According to rev-vdW-DF2//r2SCAN+rVV10, the etch step (*N)3SiF + HF(g) + H2O(g) → (*N)2SiF2 + *NH + H2O(g) (HF breaking the Si-N back bond, with H2O as the proton's relay) on a-Si3N4 surface model with 4.3 NH2 sites and 4.3 NH sites per nm² (Si site with initial bond lengths Si-F 1.61 Å and Si-N 1.74, 1.74, 1.75 Å, breaking the 1.74 Å bond, 1.16 nm² cell) (remark: r2SCAN+rVV10 missed its lab check on barriers; a higher saddle may lie on the way; a lower path may exist; its edge-sharing tetrahedra may be unusually reactive; one patch of a glass that a learned potential made; one site of one small amorphous model; the surface is metastable, as it has a lower form) has an E_act (adsorbed reactants → TS) of 2.17 eV.
At the ωB97M-V//r2SCAN+rVV10 level, the reaction Si-H* + SiH2(NEt2)2 → Si-SiH2(NEt2)* + HNEt2 (ligand exchange on a hydrogen-ended surface) on H:Si0.5Ge0.5(100)-2×1 (two H per dimer, one on each atom) (cell cross-section 1.22 nm² parallel to the surface) (remark: not checked against measurements; a higher saddle may lie on the way; a lower path may exist; one random arrangement of the alloy; the saddle covers only part of the step) shows a barrier height referenced to the adsorbed state of 1.16 eV, an energy of the transition state above the separated reactants of 0.36 eV and an overall barrier height, largest energy difference between any state and a later, higher one, counting desorption of 1.16 eV.
At the r2SCAN+rVV10 level, the ligand transfer F* + CH3COOH → CH3COO* + HF, which hands CH3COO to a top Hf atom (originally bonded to 6 F) on HfF4(100) (1.52 nm² cell) (remark: this method missed its lab check on barriers) shows an E(TS) − E(adsorbed state) of 1.15 eV, a ΔE_TS (relative to the separated reactants) of -0.76 eV and an E_a,rev (from the adsorbed products) of 0.30 eV.
At the ωB97M-V//r2SCAN+rVV10 with a CCSD(T) cluster correction level, the etch step (*O)2SiF2 + Cl(g) → (*O)SiClF2 + *O• (Cl• breaking the Si-O back bond, from the Si side; once the site has reacted with 1 HF) on a-SiO2 with an areal fluorine density of 4.1×10¹⁴ cm⁻² (bonded neighbors of one Si in the initial state: F (1.56 Å), F (1.57 Å), O (1.60 Å), O (1.60 Å), lateral cell area 1.45 nm²) (remark: this method missed its lab check on barriers; one patch of a glass that a learned potential made; one site of one small amorphous model; semilocal DFT tends to lower or remove radicals' barriers; the surface is metastable, as it has a lower form) shows an E(TS) − E(adsorbed state) of 1.81 eV and an overall barrier height, max(E_j − E_i) for state j after state i of 1.81 eV.
According to RPBE//r2SCAN+rVV10, the reaction Ge-H* + Si2Cl6 → Ge-Si(SiCl3)Cl2* + HCl (ligand exchange on a hydrogen-ended surface; SiCl3 = trichlorosilyl) on Ge(111) with one H atom bonded to every first-layer Ge atom (cell cross-section 1.25 nm² parallel to the surface) (remark: not checked against measurements) has a barrier height referenced to the adsorbed state of 2.42 eV, an energy of the transition state above the separated reactants of 2.80 eV, an activation energy of the reverse reaction starting from the adsorbed products of 1.70 eV and an overall barrier height, largest energy difference between any state and a later, higher one, counting desorption of 2.80 eV.
According to RPBE//r2SCAN+rVV10, the etch step CF3I(g) → CF3 (on 1 Si) + I (on 1 Si) (CF3I breaking its C-I bond) on p(2×2) buckled-dimer reconstruction of clean Si(100) (computational cell spanning 1.18 nm² in the surface plane) (remark: not checked against measurements) has an E_act (adsorbed reactants → TS) of 0.44 eV, a ΔE_TS vs. isolated reactants of 0.24 eV and a reverse activation energy of 2.58 eV.
At the RPBE//r2SCAN+rVV10 level, the reaction O-H* + Zr(NMe2)4 → O-Zr(NMe2)3* + HNMe2 (first ligand exchange) on chlorinated α-Al2O3(0001) with 5.1 terminal Cl/nm² and 5.1 bridging OH/nm² (cell cross-section 1.37 nm² parallel to the surface) (remark: r2SCAN+rVV10 missed its lab check on barriers; a higher saddle may lie on the way; a lower path may exist) shows a ΔE‡ (from an intermediate) of 5.02 eV, an energy of the transition state above the separated reactants of 3.72 eV and a reverse reaction barrier measured from an intermediate of 3.46 eV.
At the r2SCAN+rVV10 level, the reaction TaCl5 → TaCl4* + Cl* (dissociative adsorption) on bare Pt(111) facet (cell cross-section 1.07 nm² parallel to the surface) (remark: this method missed its lab check on barriers; its electronic state is in doubt) shows a barrier height referenced to the adsorbed state of 0.21 eV, an energy of the transition state above the separated reactants of -2.06 eV, a reverse activation energy of 0.57 eV and an overall kinetic barrier (largest cumulative energy climb between any state and a later one) of 0.21 eV.
According to HSE06-D3(BJ)//r2SCAN+rVV10, the etch step *Zn + *SH + HCl(g) → *Zn-Cl + H2S(g) (HCl turning SH into H2S; once the site has reacted with 1 HCl) on zinc-blende-structure ZnS(110), clean (simulation cell with a 1.22 nm² cross-section parallel to the surface) (remark: not checked against measurements; a barrierless path may exist) has an E(TS) − E(adsorbed state) of 0.87 eV and a ΔE_TS (relative to the separated reactants) of 0.19 eV.
At the ωB97M-V//r2SCAN+rVV10 level, the ligand transfer F* + SiHCl(CH3)2 → Cl* + SiHF(CH3)2, which hands Cl to a top Pb atom (originally bonded to 7 F) on β-phase PbF2(111) (simulation cell with a 1.35 nm² cross-section parallel to the surface) (remark: r2SCAN+rVV10 missed its lab check on barriers) shows an E(TS) − E(adsorbed state) of 0.49 eV and a ΔE_TS (relative to the separated reactants) of -0.01 eV.
According to rev-vdW-DF2//r2SCAN+rVV10, the reaction N-AlMe(OiPr)* + NH2 → N-Al(OiPr)(CH2)* + NH3 (hydrogen abstraction by a radical; following N-H* + AlMe2(OiPr) → N-AlMe(OiPr)* + CH4; the grafted Al is bonded to one N and one NH2 of the surface) on AlN(10-10) with every surface Al capped by one NH2 and every surface N by one H (calculated in a cell of 0.93 square nanometers) (remark: not checked against measurements) has an E_act (adsorbed reactants → TS) of 0.27 eV.
At the RPBE//r2SCAN+rVV10 level, the etch step NF3(g) → 2 F (each on 3 Ta) + NF (on 3 Ta) (NF3 breaking its N-F bond) on clean θ-phase TaN(0001) surface with tantalum termination (simulation cell with a 0.89 nm² cross-section parallel to the surface) (remark: not checked against measurements; its electronic state is in doubt; the surface is metastable, as it has a lower form) shows an E(TS) − E(adsorbed state) of 0.01 eV, a ΔE_TS (relative to the separated reactants) of 0.20 eV and an overall barrier height, max(E_j − E_i) for state j after state i of 0.20 eV.
According to ωB97M-V//r2SCAN+rVV10, the reaction O-Sn(iPr)(NMe2)2* + H2O → O-Sn(iPr)(NMe2)(OH)* + HNMe2 (co-reactant's ligand exchange; following O-H* + Sn(iPr)(NMe2)3 → O-Sn(iPr)(NMe2)2* + HNMe2; the grafted Sn is bonded to one O and two OH of the surface) on β-Ga2O3(010), hydroxylated, terminal OH 5.8 nm⁻², bridging OH 5.8 nm⁻² (cell cross-section 1.37 nm² parallel to the surface) (remark: r2SCAN+rVV10 missed its lab check on barriers; a barrierless path may exist; a higher saddle may lie on the way; the barrier may be largely the molecule's release from another site; the reference surface relaxed to a lower form) has a barrier height referenced to the adsorbed state of 1.15 eV, an energy of the transition state above the separated reactants of 0.15 eV and an activation energy of the reverse reaction starting from the adsorbed products of 0.47 eV.
At the rev-vdW-DF2 on r2SCAN+rVV10 geometries level, the reaction Ti-O + H2 → Ti-H + H-O of one molecule with one Ti-O bond in SrTiO3 (amorphous) (one site chosen for a low-lying TS, bond length 1.79 Å, attacked Ti neighbors: 5 O, leaving O neighbors: 1 Ti + 3 Sr, angles to the bond: 108°, 119°, 131°) (remark: barely checked against measurements; a learned potential made the glass; other bonds change too; probably about 0.2 eV too low, to judge by coupled cluster on molecules; the search is unsure in glasses with a metal; reducing the cations instead may be far more favourable; includes the molecule's move from another atom, where it may react more easily; the attacked bond doesn't fully break) shows an activation barrier ΔE‡ referenced to the molecule's most stable precursor state at the bond of 0.43 eV.
According to ωB97M-V//r2SCAN+rVV10, the etch step *TiCl + HCl(g) → *TiCl-Cl + H (on 1 O) (HCl splitting its H-Cl bond; once the site has reacted with 1 HCl) on clean anatase TiO2(001) (simulation cell with a 1.28 nm² cross-section parallel to the surface) (remark: not checked against measurements; a barrierless path may exist; a higher saddle may lie on the way; the saddle covers only a later part of the step; the surface is metastable, as it has a lower form) has an E(TS) − E(adsorbed state) of 0.35 eV, a ΔE_TS (relative to the separated reactants) of 0.10 eV and an overall barrier height, max(E_j − E_i) for state j after state i of 0.35 eV.
According to HSE06-D3(BJ)//r2SCAN+rVV10, the reaction Ge2H6(g) → GeH3* + GeH3* (dissociative adsorption; GeH3 goes to the Ge atom and GeH3 to the P atom) at the two atoms of one dimer (bare Ge and bare P) on otherwise H-covered Ge(001)-2×1 (2.56 nm² cell) (remark: r2SCAN+rVV10 missed its lab check on barriers) has a barrier height referenced to the adsorbed state of 0.71 eV, an energy of the transition state above the separated reactants of 0.19 eV, a reverse activation energy of 1.03 eV and an overall kinetic barrier (largest cumulative energy climb between any state and a later one) of 0.71 eV.
At the HSE06-D3(BJ)//r2SCAN+rVV10 level, the etch step (*C)2(*CH)CH + NF2(g) → (*C)2(*CH)C• + NHF2(g) (NF2• taking H) on diamond(100)-(2×1):H, one H per dimer carbon atom (computational cell spanning 1.01 nm² in the surface plane) (remark: this method missed its lab check on barriers; semilocal DFT tends to lower or remove radicals' barriers) shows an E_act (adsorbed reactants → TS) of 1.06 eV, a ΔE_TS vs. isolated reactants of 0.96 eV and an overall activation barrier including desorption (largest uphill energy difference from any state to a later one) of 1.43 eV.
At the r2SCAN+rVV10 level, the reaction AlMe3 → AlMe2* + Me* (dissociative adsorption) on bare GaN(10-10) (calculated in a cell of 0.99 square nanometers) (remark: this method missed its lab check on barriers; a lower path may exist; no saddle was found; the barrier from the intact adsorbed state is unknown) shows a forward barrier relative to the initial state of the path of 0.00 eV.
According to r2SCAN+rVV10, the reaction O-H* + ZrCp(NMe2)3 → O-Zr(C5H5)(NMe2)2* + HNMe2 (first ligand exchange) on hydroxylated monoclinic-phase HfO2(-111) slab with 2.3 on-top OH, 2.3 bridging OH and 2.3 H2O per nm² (cell cross-section 1.31 nm² parallel to the surface) (remark: this method missed its lab check on barriers) has a barrier height referenced to the adsorbed state of 0.20 eV, an energy of the transition state above the separated reactants of -0.91 eV and an activation energy of the reverse reaction starting from the adsorbed products of 0.40 eV.
According to RPBE//r2SCAN+rVV10, the reaction AsH3(g) → AsH2* + H* (dissociative adsorption; AsH2 goes to the Ga atom and H to the Sb atom) at two bonded surface atoms (bare Ga and bare Sb) on clean GaAs (110) (cell cross-section 1.35 nm² parallel to the surface) (remark: r2SCAN+rVV10 missed its lab check on barriers) has a barrier height referenced to the adsorbed state of 1.04 eV, an energy of the transition state above the separated reactants of 1.01 eV and a reverse activation energy of 0.51 eV.
At the rev-vdW-DF2//r2SCAN+rVV10 level, the ligand transfer O* + BF3 → O-BF2* + F*, which hands F to a top Mg atom (originally bonded to 5 O) on bare MgO(100) (1.41 nm² cell) (remark: not checked against measurements; a lower path may exist; the saddle may be that of another motion) shows an E(TS) − E(adsorbed state) of 2.05 eV, a ΔE_TS (relative to the separated reactants) of 0.10 eV and a reverse activation energy of 0.05 eV.
At the rev-vdW-DF2//r2SCAN+rVV10 level, the reaction NH3(g) + Cl* → NH2* + HCl(g) (exchange with a surface group; the molecule's H atom bonds to the surface group's Cl atom, and the rest of the molecule stays on the surface) at a surface In atom on InN(0001) with H background coverage around the reaction site (three-quarters of the surface atoms H-terminated, an adjacent In among them, A = 1.30 nm² per cell) (remark: not checked against measurements; a lower path may exist; no saddle was found) shows a barrier height referenced to the adsorbed state of 2.37 eV.
At the ωB97M-V//r2SCAN+rVV10 with a CCSD(T) cluster correction level, the reaction SiH2(g) + Cl* → SiH2Cl* (insertion in a surface bond) at a surface Sn atom next to Ge on Ge(001)-2x1:Cl (cell cross-section 2.56 nm² parallel to the surface) (remark: not checked against measurements; a lower path may exist) shows a barrier height referenced to the adsorbed state of 0.16 eV and a reverse activation energy of 1.77 eV.
At the r2SCAN+rVV10 level, the reaction Si-N + HCl → Si-Cl + H-N of one molecule with one Si-N bond in Hf2Si2O5N2 (amorphous) (one representative scissile bond of 1.72 Å making angles of 109° and 128° at N, first shells: 2 O and 2 N around the attacked Si, 3 Si around the leaving N) (remark: barely checked against measurements; a learned potential made the glass; other bonds change too; probably about 0.2 eV too low, to judge by coupled cluster on molecules; the search is unsure in glasses with a metal; includes the molecule's move from another atom, where it may react more easily; the attacked bond doesn't fully break) shows an activation barrier ΔE‡ referenced to the molecule's most stable precursor state at the bond of 0.19 eV.